Computed values

PBEsol+DMFT run on BaFeCoP2 (I-4m2) finished: calculated electronic band gap = 0.00 eV
MS-PBEl run on AlTe (Fm-3m) finished: calculated electronic band gap = 0.00 eV
HSE06 run on AsCdInS (R3m), +1.5% uniaxial deformation along [0001], cell otherwise fixed finished: calculated electronic band gap = 0.78 eV
GW (G₀W₀@HSE06) run on Nb2O8Pb3 (R-3m) finished: calculated electronic band gap = 4.34 eV; vs experiment: Nb2O8Pb3 (phase not stated): band gap = 2.72 eV
r2SCAN run on FeHf2Mn3 (R-3m), +2% uniaxial deformation along [0001] finished: calculated electronic band gap = 0.00 eV
LDA+SOC run on LiCaP (P-6m2) finished: calculated electronic band gap = 0.38 eV
PBEsol run on BiCLaNi2 (Cmcm) finished: calculated electronic band gap = 0.00 eV
CAM-B3LYP+SOC run on Br6F3Lu2Y (C2/m), -0.5% uniaxial deformation along [001] finished: calculated electronic band gap = 7.73 eV